First-principles data

| crystal | symmetry | theory | formation energy [eV/atom] |
|---|---|---|---|
| bismuth(V) fluoride | I4/mcm | r2SCAN+D4 | -1.72 |
| Na2RuOsO6 | P21/c | r2SCAN | -1.42 |
| Tm4SiN3 | P63/mmc | r2SCAN | -1.71 |
| Mg2PtSi | P63/mmc | r2SCAN | -0.66 |